First-principles data

hexagonal dipotassium disulfide (P-62m) / PBE / calculated largest eigenvalue gap in the neighborhood of the Fermi level: 1.437 eV / calculated highest occupied to lowest unoccupied eigenvalue gap: 1.437 eV
Ta2TiC3 (P-3m1), N substituting for C (next to 3 Ta and 3 Ti), 1 in 12 / PBEsol / N(E) within ~0.4 eV of E_F: 0.327 states/eV per atom
tetragonal TaIrCo2 (P4/mmm) / PBEsol / N(E) within ~0.4 eV of E_F: 0.857 states/eV per atom
tetragonal diiron arsenide (P4/nmm), (0 0 1) surface plane, 5.8 Å thick film / revPBE (remark: doubtful: it includes the strain energy of another functional's geometry) / surface energy σ: 0.52 J m⁻²
orthorhombic MgAl2HfO6 (Imm2) / PBE / unit-cell parameter a: 5.203 angstrom / b-axis length: 7.574 angstrom / lattice constant c: 4.995 angstrom
monoclinic HfZr2TiN4 (P2/m), S at the N position (next to 2 Hf, 1 Ti and 3 Zr), 6.25% S substitution / r²SCAN+SOC / N(E) within ~0.4 eV of E_F: 0.368 states/eV per atom
monoclinic YSc2In2N5 (C2/m), neutral vacant N site (next to 3 In, 1 Sc and 2 Y), supercell of 30 atoms / HSE06 / calculated largest eigenvalue gap in the neighborhood of the Fermi level: 1.067 eV / calculated highest occupied to lowest unoccupied eigenvalue gap: 0.081 eV / max. atomic spin moment m_s: 0.060 μB
tolbachite (copper dichloride) / r²SCAN+D3(BJ) (remark: doubtful: a missing or small moment may come from starting with too little spin, or none) / mean layer spacing: 5.594 angstrom
rhombohedral LiBiPb2O6 (R3), Hf at the Pb position (site 2 of 2), 1 out of 6 / PBEsol / calculated largest eigenvalue gap in the neighborhood of the Fermi level: 1.006 eV / calculated highest occupied to lowest unoccupied eigenvalue gap: 1.006 eV
trigonal In2GaAs3 (P3m1) / PBE / unit-cell parameter a: 4.259 angstrom / lattice constant c: 21.10 angstrom
tetragonal germanium disulphide (P4_2/nmc), ultrathin sheet, layer count 2 / PBE+D3 / cleaving energy: 0.27 J m⁻²
monoclinic Ge2Sb4Se3Te5 (Cm), ultrathin sheet, 1-layer-thick film / r²SCAN+rVV10 / cleaving energy: 0.36 J m⁻²